gaseous RhFCl, name: chlorofluororhodium by ωB97M-V//ωB97X-D3(BJ) (remark: not checked against measurements) → vertical ionization energy 10.81 eV, vertical electron affinity 2.75 eV, adiabatic EA 2.94 eV, VDE (anion) 3.14 eV